Computed values

r2SCAN+rVV10 gives the etch step (*Si)2(*SiH)SiF + HF(g) + NH3(g) → (*Si)(*SiH)SiF2 + *SiH + NH3(g) (HF breaking the Si-Si back bond, with NH3 as the proton's relay) on Si(100)(2×1)-H, one H atop each dimer atom (surface area of 1.18 nm² per cell) (remark: this method missed its lab check on barriers) a barrier height measured from the adsorbed state of 0.82 eV, an apparent activation barrier relative to the separated reactants of -0.25 eV and a reverse activation energy from the adsorbed products of 0.90 eV. HSE06-D3(BJ)//r2SCAN+rVV10 predicts that the reaction O-H* + Ru(dmbd)(CO)3 → O-Ru(CO)3(dmbd·H)* (Ru(dmbd)(CO)3 = tricarbonyl(2,3-dimethylbutadiene)ruthenium) on methylated amorphous SiO2 (a model of SiOCH), with 2.8 Si-CH3 and 1.4 OH per nm² (1.45 nm² cell) (remark: r2SCAN+rVV10 missed its lab check on barriers; a lower path may exist; one patch of a glass that a learned potential made; the slab may have a lower form) has a barrier height measured from the adsorbed state of 1.28 eV and a ΔE<sub>TS</sub> (vs. separated reactants) of 0.51 eV.